First-principles data

Calculations on C on O's site next to a vacancy of O in alpha-Al2O3 in R-3c (net spin 0 μB at charge 0 and 1 μB at charge -1) with DD-r2SCAN yield a mass-weighted displacement ΔQ between the charge states (0/-1) of 2.02 amu^½ Å and a largest displacement of an atom between the charge states (0/-1) of 0.21 Å.
With DFT (r2SCAN), we obtain for the V_As–Ga_As center in gallium arsenide (M_tot = 1 μ_B at q = -2, M_tot = 0 μ_B at q = -3, metastable state at q = -2) (remark: one charge is never the lowest (negative U); the same atoms are lower as another defect) a mass-weighted displacement ΔQ between the charge states (-2/-3) of 2.55 amu^½ Å and a largest displacement of an atom between the charge states (-2/-3) of 0.14 Å.
With DFT (r2SCAN), we obtain for the N_O defect in hafnium oxide in Pca2_1 (O site surrounded by 4 Hf atoms averaging 2.18 Å away, m_tot(q = 0) = 1 μB, m_tot(q = -1) = 0 μB, q = 0 not in its ground-state configuration) a mass-weighted displacement ΔQ between the charge states (0/-1) of 3.19 amu^½ Å and a largest displacement of an atom between the charge states (0/-1) of 0.12 Å.